trigonal Rb2PuCl6 (P-3m1) was studied in PBEsol (remark: doubtful), where its electron band mass equals 2.99 m₀.
Within PBEsol, rhombohedral Ga4B3As7 (R3m) ((0001) in-plane biaxial strain of -1%) (remark: doubtful: the gap is so narrow that the bands may be inverted) is found to have an electron band mass of 0.27 m₀.
Within PBEsol, wurtzite beryllium selenide is found to have an electron band mass of 0.39 m₀.
CaPO3 (R-3) was studied in HSE06, where its electron band mass equals 0.43 m₀.
Within PBEsol, GaAl3B2N6 (P3m1) (at 10 GPa) (remark: doubtful) is found to have an electron band mass of 0.60 m₀.
Within HISS, cubic LiLuRhSb (F-43m) (in the unit cell of LiScRhSb) is found to have an electron band mass of 0.32 m₀.
Within PBEsol, monoclinic In2Sc3GaN6 (Pm) is found to have an electron band mass of 0.26 m₀.
rhombohedral AgBC4PN3 (R3m) (-2.4% uniaxial strain parallel to [11-20]) was studied in HSE06, where its electron band mass equals 3.43 m₀.
Within TASK, Cd2Be2SSe3 (P3m1) is found to have an electron band mass of 0.26 m₀.
orthorhombic MgVO3 (Cmcm) was studied in r2SCAN, where its electron band mass equals 2.34 m₀.
Pb3Mg2S4Se (R3m) was studied in PBEsol (remark: doubtful: the gap is so narrow that the bands may be inverted), where its electron band mass equals 0.30 m₀.
triclinic C28H12F4N4O2S2 (P-1) (2 GPa) was studied in HSE06+D3(BJ) (remark: doubtful), where its electron band mass equals 1.38 m₀.
monoclinic Mg2CdSn3O6 (Cm) was studied in HSE06, where its electron band mass equals 0.29 m₀.
Within LDA, CsAuS2O8 (P-1) (remark: doubtful) is found to have an electron band mass of 4.46 m₀.
monoclinic C14H8Se2 (P2_1/c) was studied in r²SCAN+rVV10, where its electron band mass equals 2.14 m₀.
Within HLE17, monoclinic AlGaSe2 (Cm) (in the unit cell of AlGaTe2) is found to have an electron band mass of 0.24 m₀.
triclinic CuFeBr2I2 (P1) ((001) in-plane biaxial strain of +2%) was studied in HSE03 (remark: doubtful), where its electron band mass equals 7.61 m₀.
Within MS2, Sr2Ta2O7 (C2/m) is found to have an electron band mass of 2.01 m₀.
VSeSN3Cl2 (P-1) was studied in rev-vdW-DF2 (remark: doubtful), where its electron band mass equals 3.96 m₀.
C6H10Cl4N4Pd (P-1) was studied in HSE06+D3(BJ) (remark: doubtful), where its electron band mass equals 2.23 m₀.
monoclinic CaZrTi2O7 (C2) was studied in optB86b-vdW (remark: doubtful), where its electron band mass equals 2.74 m₀.
Within r²SCAN+D3(BJ), monoclinic AsOF (Cc) is found to have an electron band mass of 0.89 m₀.
Within WC, trigonal MgCdZn4S6 (P3m1) is found to have an electron band mass of 0.18 m₀.
Within HSE06, cubic magnesium telluride (F-43m) (1.5 GPa) is found to have an electron band mass of 0.18 m₀.
trigonal Zr3Pt2NiGe3 (P3m1) ((11-20) in-plane biaxial strain of -1%) was studied in HSE06 (remark: doubtful), where its electron band mass equals 0.94 m₀.
Within mBJ, tetragonal Be4ZnS5 (I-4m2) (remark: doubtful) is found to have an electron band mass of 0.47 m₀.
Within HSE06+D3, triclinic C10H6Cl2N2S2 (P-1) (3 GPa) is found to have an electron band mass of 0.81 m₀.
rhombohedral Li2SiSeO6 (R3) (in the unit cell of Li2SiTeO6) was studied in r2SCAN, where its electron band mass equals 0.75 m₀.
Within SCAN, wurtzite-derived Mg2PN3 ((100) in-plane biaxial strain of +1.2%) is found to have an electron band mass of 0.39 m₀.
As measured, CuGaS2 (I-42d) has an electron mass of 0.13 m_e (phase-shift-difference). Within HSE06, chalcopyrite copper gallium sulfide (I-42d) is found to have an electron band mass of 0.20 m₀.
rhombohedral Pb2SSe (R3m) was studied in LDA, where its electron band mass equals 0.25 m₀.
Within vdW-DF2, monoclinic CaClI (C2/m) (remark: doubtful) is found to have an electron band mass of 0.94 m₀.